Calculated properties

crystal; functional; remark; result
the asymmetric 64° grain boundary (-1 -3 5)/(-2 0 1) in MnP-type NiSi; r2SCAN; -; "interfacial excess volume per unit area 0.16 angstrom; smallest distance between two Si atoms 2.39 angstrom; minimum Si–Ni separation 2.19 angstrom; smallest distance between two Ni atoms 2.41 angstrom"
asymmetric 33.6° grain boundary (-2 -13 5)/(-3 -3 2) (Σ33) in CsCl-type OsAl; r2SCAN; -; "interfacial excess volume per unit area 0.34 angstrom; smallest distance between two Al atoms 2.58 angstrom; minimum Al–Os separation 2.39 angstrom; smallest distance between two Os atoms 2.45 angstrom"
the asymmetric 45° grain boundary (11 -2 -9 -8)/(-3 10 -7 -12) in hcp Ru; r2SCAN; -; "interfacial excess volume per unit area 0.31 angstrom; smallest distance between two Ru atoms 2.33 angstrom"
extrinsic stacking fault on (1 1 1) with displacement vector 1/6[1 1 -2] on each of two planes in fcc Ir; r2SCAN; -; "interfacial excess volume per unit area 0.01 angstrom; smallest distance between two Ir atoms 2.71 angstrom"
[111] asymmetric tilt GB, 56.4°, (-5 9 -4)/(-18 7 11), in fcc Rh; r2SCAN; may depend on the cell's size; "interfacial excess volume per unit area 0.26 angstrom; smallest distance between two Rh atoms 2.40 angstrom"
asymmetric 61.9° grain boundary (1 -5 5)/(-7 -1 1) (Σ17) in L12 Al3Sc; r2SCAN; may depend on the cell's size; "interfacial excess volume per unit area 0.32 angstrom; smallest distance between two Al atoms 2.66 angstrom; minimum Al–Sc separation 2.73 angstrom; smallest distance between two Sc atoms 3.65 angstrom"
Si-rich antiphase boundary on (1 1 1) with displacement vector 1/2[1 0 0] in fluorite CoSi2; r2SCAN; -; "excess volume per area (against the perfect crystal with as many atoms) 0.42 Å; smallest distance between two Si atoms 2.63 angstrom; minimum Si–Co separation 2.20 angstrom; smallest distance between two Co atoms 3.75 angstrom"
the extrinsic stacking fault on (1 1 1) with displacement vector 1/6[1 1 -2] on each of two planes in fcc Al; r2SCAN; -; "interfacial excess volume per unit area 0.04 angstrom; smallest distance between two Al atoms 2.82 angstrom"
asymmetric 78.6° tilt grain boundary about [110], (0 0 1)/(-7 7 2) in bcc Mo; r2SCAN; -; "interfacial excess volume per unit area 0.21 angstrom; smallest distance between two Mo atoms 2.43 angstrom"
asymmetric 52.2° grain boundary (5 -11 3)/(-5 -9 7) (Σ31) in CsCl-type IrAl; r2SCAN; may depend on the cell's size; "interfacial excess volume per unit area 0.47 angstrom; smallest distance between two Al atoms 2.60 angstrom; minimum Al–Ir separation 2.38 angstrom; smallest distance between two Ir atoms 2.65 angstrom"
the asymmetric 26.5° grain boundary (7 -12 4)/(-13 -6 2) (Σ19) in CsCl-type RuAl; r2SCAN; -; "interfacial excess volume per unit area 0.25 angstrom; smallest distance between two Al atoms 2.57 angstrom; minimum Al–Ru separation 2.39 angstrom; smallest distance between two Ru atoms 2.40 angstrom"
asymmetric 41.0° grain boundary (1 -11 7)/(3 -3 1) (Σ57) in fcc Cu; r2SCAN; a lower structure may exist; "interfacial excess volume per unit area 0.28 angstrom; smallest distance between two Cu atoms 2.28 angstrom"
the superlattice extrinsic stacking fault on (1 1 1) with displacement vector 1/3[-1 -1 2] on each of two planes in L12 Al3Li; r2SCAN; -; "interfacial excess volume per unit area 0.02 angstrom; smallest distance between two Li atoms 4.00 angstrom; minimum Li–Al separation 2.83 angstrom; smallest distance between two Al atoms 2.81 angstrom"
the Lu-rich antiphase boundary on (1 0 0) with displacement vector 1/2[1 -1 0] in L12 Al3Lu; r2SCAN; -; "excess volume per area (against the perfect crystal with as many atoms) 0.38 Å; smallest distance between two Al atoms 2.94 angstrom; minimum Al–Lu separation 2.92 angstrom; smallest distance between two Lu atoms 3.23 angstrom"